DFT results

Formula; Symmetry; System; Functional; Remark; γ_surf [J/m²]; experiment
tetragonal ordered SrZr₀.₅Ti₀.₅O₃(100) surface; I4/m; 8.5 Å thick film; r2SCAN; -; 1.23; -
hexagonal Os(101̄0) surface; P6₃/mmc; 14.2 Å thick film; PBE; doubtful: it includes the strain energy of another functional's geometry; 3.46; -
rhombohedral TiHfCN(112̄0) surface; R3̄m; 6.3 Å thick film; PBEsol; -; 3.37; -
hexagonal Ni₂Ge(112̄0) surface; P6₃/mmc; 7.9 Å thick film; LDA; doubtful: it includes the strain energy of another functional's geometry; 1.71; -
monoclinic IrCoGeSi(100) surface; P2₁; 13.8 Å thick film; MACE-MPA-0 (machine-learned potential); -; 1.43; -
tetragonal NaLaTi₂O₆(100) surface; I4̄2m; 8.2 Å thick film; PBE; -; 0.87; -
monoclinic ZnSiS₃(010) surface; Cc; 5.6 Å thick film; MACE-MPA-0 (machine-learned potential); -; 0.38; -
bcc Fe(001) surface; -; 14.2 Å thick film; PBE; -; 2.54; Fe (Im-3m): mean surface energy 1.95 J/m²
tetragonal RuAl₂(100) surface; I4/mmm; 15.6 Å thick film; RPBE; doubtful: it includes the strain energy of another functional's geometry; 2.43; -
monoclinic Ge₃STe₂(010) surface; Cm; 8.1 Å thick film; SevenNet-0 (machine-learned potential); -; 0.20; -
CdZn3S4; Amm2; (010) surface, 9.3 Å film; PBEsol; -; 1.39; -
L12 MnPt₃(111) surface; -; 15.6 Å thick film; MACE-MPA-0 (machine-learned potential); -; 1.69; -
orthorhombic MgSiN₂(010) surface; -; 16.2 Å thick film; PBEsol; -; 2.13; -
monoclinic Mg₂Be₄P₃N(010) surface; Cm; 5.3 Å thick film; MACE-MPA-0+D3(BJ) (machine-learned potential); -; 1.20; -
PbSnTe2; P4/mmm; (110) surface, 12.7 Å film; SevenNet-l3i5 (machine-learned potential); -; 0.13; -
wurtzite GaP(101̄0) surface; P6₃mc; 16.8 Å thick film; PET-OMat-S (machine-learned potential); -; 0.65; GaP (zinc-blende, F-43m): surface energy 1.9 J/m² ((110) face)
In5P4Sb; R3m; (11-20) surface, 4.2 Å film; PBEsol; -; 0.47; -
hexagonal RbMo₃Te₃(0001) surface; P6₃/m; 6.9 Å thick film; PBE; doubtful: it includes the strain energy of another functional's geometry; 0.66; -
cubic Au(001) surface; Fm3̄m; 12.5 Å thick film; LDA; doubtful: it includes the strain energy of another functional's geometry; 1.41; Au (fcc, Fm-3m): mean surface energy 1.4 J/m² (solid surface tension)
monoclinic ordered RuGe₀.₅Si₀.₅(001) surface; P2₁; 9.7 Å thick film; PBE; -; 2.11; -
tetragonal Zr₂PdZn(110) surface; P4/mmm; 9.5 Å thick film; PBEsol; -; 1.79; -
orthorhombic HfSnO₄(100) surface; Cmmm; 13.4 Å thick film; LDA; -; 1.22; -
Cr3Te2Se; P-6m2; (11-20) surface, 7.6 Å film; PBEsol; -; 0.45; -
orthorhombic GeSe₂(100) surface; Fdd2; 12.7 Å thick film; PET-OMat-S (machine-learned potential); -; 0.25; -
γ′-TiNi₃(111) surface; -; 4.1 Å thick film; PBEsol; -; 2.41; -
cubic W(110) surface; Im3̄m; 8.9 Å thick film; PBEsol; -; 3.56; W (Im-3m): mean surface energy 2.9 J/m² (crystal-vapour)
delta′-NbN(101̄0) surface; P6₃/mmc; 10.1 Å thick film; PET-OMat-S (machine-learned potential); -; 1.54; -
rhombohedral WTi₃C₄(112̄0) surface; R3̄m; 6.1 Å thick film; PBE; -; 3.23; -
tetragonal Mn₂NiAu(110) surface; P4/mmm; 4.2 Å thick film; PBE; -; 1.30; -
Ni3Fe; Pmmn; (100) surface, 4.0 Å film; EAM (force field); -; 1.57; -
monoclinic PtPdSi₂(010) surface; P2₁/m; 5.3 Å thick film; MACE-MPA-0 (machine-learned potential); -; 1.38; -
tetragonal CsFe₂As₂(101) surface; I4/mmm; 7.2 Å thick film; PBE; doubtful: it includes the strain energy of another functional's geometry; 0.68; -